With RPBE on r2SCAN geometries, we obtain for gold diffusion via vacancies in tantalum nitride (TaN) [P-6m2] (on N's site, paired with a vacancy of N) (remark: not checked against measurements; may not be converged with the cell's size; the host rearranges differently round the pair and the lone vacancy) a solute–vacancy binding energy (positive = attractive) of 1.11 eV. With PBEsol on r2SCAN geometries, we obtain for Ga migration by the vacancy mechanism in WC [P-6m2] (on W's site, paired with a vacancy of W) (remark: not checked against measurements) a solute–vacancy binding energy (positive = attractive) of 0.66 eV. Calculations on bismuth diffusion via vacancies in ScAl [Pm-3m] (on Al's site, paired with a vacancy of Al) with RPBE on r2SCAN geometries (remark: not checked against measurements) yield a solute–vacancy binding energy (positive = attractive) of 0.31 eV. With optB86b-vdW on r2SCAN geometries, we obtain for rhenium diffusion via vacancies in ruthenium aluminide (RuAl) [Pm-3m] (starting from Re on Ru's site and a vacancy of Ru, whose lowest pair has Re moved to Al's site) (remark: not checked against measurements; the host rearranges differently round the pair and the lone vacancy) a solute–vacancy binding energy (positive = attractive) of 0.07 eV.